Simulation summary

* Nb5Mo (No. 123), titanium substitutional on niobium (site 1 of 3), substitution level 1/20: MACE-MPA-0 (machine-learned potential) substitution energy E_sub 0.15 eV
* Ti8PdSi2Sb4 (No. 5), neutral silicon-site vacancy, 30-site supercell, all Δμ = 0 relative to the elemental phases: r2SCAN meta-GGA E_f 4.19 eV